Computed values

Q: What does PBEsol on HSE06 geometries give for substitutional Mn on the Sn site in tetragonal rutile SnO2 (charge -1, spin 2, about C2h symmetry, nucleus: O with 2 Sn at 2.00 to 2.01 Å and 1 Mn at 2.12 Å, 2.12 Å from the atom with the most spin, mean of 2 alike)?
A: The a_iso(¹⁷O) is -9.26 MHz, the axial component of the ¹⁷O hyperfine tensor, (A∥ − A_iso)/2 is -1.13 MHz, the ¹⁷O quadrupole coupling constant is 5.82 MHz and the site spin magnetisation (Voronoi-cell integration) is 0.061 electrons.

Q: What does DD-PBE0 on HSE06 geometries give for substitutional W on the Hf site adjacent to substitutional F on the O site in ordered Hf0.5Zr0.5O2 (Pc, monoclinic) (polar orthorhombic phase, Hf and Zr in alternate (001) planes, charge 0, spin 3/2, on the O site with 2 Hf and 1 Zr at a mean 2.11 Å, about C1 symmetry, nucleus: O with 2 Zr at 2.12 to 2.25 Å, 1 W at 2.16 Å and 1 Hf at 2.23 Å, 2.16 Å from the atom with the most spin)?
A: The a_iso(¹⁷O) is -2.63 MHz, the axial component of the ¹⁷O hyperfine tensor, (A∥ − A_iso)/2 is 1.66 MHz, the ¹⁷O quadrupole coupling constant is -1.54 MHz and the site spin magnetisation (Voronoi-cell integration) is 0.082 electrons.

Task: estimate the rev-vdW-DF2 result for SiH(CH3)3 adsorbed on Cl-precovered Ru(0001) with 5.9 Cl atoms per nm² (1.02 nm² surface supercell).
Answer: net adsorbate charge (Bader partitioning of the electron density) 0.15 e, adsorption-induced work function change -0.72 eV and ω_max of the adsorbate (harmonic) 3052 1/cm

Task: estimate the r2SCAN+rVV10 result for an O atom (in C2H7O2Si; bonded to C and Si; accepting an H bond from O) of the adsorbed product of the step O-SiMe(OMe)2* + H2O → O-SiMe(OH)(OMe)* + MeOH (earlier: SiMe(OMe)3 binds at O-H and loses OMe as MeOH) on amorphous SiO2 bearing 4.1 OH groups per square nanometer (adsorbed at an areal density of 0.69/nm²) (remark: one small patch, and a learned potential made the glass; the surface is metastable, as it has a lower form; the product may have lower forms).
Answer: interatomic distance between bonded O and C atoms 1.43 angstrom, interatomic distance between bonded O and Si atoms 1.66 angstrom, r(H···A) as hydrogen-bond acceptor from O–H 1.67 angstrom and perpendicular height above the outermost heavy atom of the adsorbate-free substrate 0.1 angstrom